[r²SCAN+rVV10] C2H3F2NO in P21/c: convex hull distance ΔE_hull = 193 meV atom⁻¹, cohesive energy of the solid = 4.44 eV atom⁻¹, mass per unit volume = 1.97 g/cc
[DFT (r2SCAN)] CaTeO3 in Pnma: m*h,a = 0.95 m_0, hole effective mass along the c axis = 1.2 m_0, b-axis hole mass mh,b = 9.6 m_0
[r²SCAN+U] monoclinic Ba₃Fe₂Ge₄O₁₄ in C2: effective mass of electrons = 32.00 m_0
[r²SCAN+rVV10] C12H11ClO4S in P-1: me* at 25° from [101̄] = 2.3 m_0, me* at 13° from [101] = 3.1 m_0, effective electron mass at 10° to the b* axis = 5.1 m_0
[r²SCAN+U] tetragonal GdMoO₄ in I4₁/amd: band-gap shift per unit pressure = -3.9 meV/GPa, calculated slope of Eg versus the natural logarithm of volume = 0.51 eV, calculated volume deformation potential of the minimum direct band gap = 0.21 eV, logarithmic derivative of the magnetic moment with respect to volume = 0.03, bulk modulus of elasticity = 130 GPa
[DFT (r2SCAN)] Ti4CrSi3 in I4/mcm: Bader partial charge averaged over Ti sites = 1.16 e, Bader partial charge averaged over Cr sites = 0.29 e, Bader partial charge averaged over Si sites = -1.64 e
[DFT (r2SCAN)] orthorhombic La₂Zn₅Pb in Cmcm: per-atom electron population of the occupied Pb(6s) states = 1.5, occupied Pb 6s band center relative to the Fermi level = -8.85 eV, per-atom electron population of the occupied Pb(6p) states = 3.4, occupied Pb 6p band center relative to the Fermi level = -1.98 eV
[DFT (r2SCAN)] LaNiRhSnAs in P4/nmm: shortest Rh–As bond length = 2.45 Å, shortest Ni–As bond length = 2.46 Å, shortest Rh–Sn bond length = 2.67 Å, shortest La–Ni bond length = 3.16 Å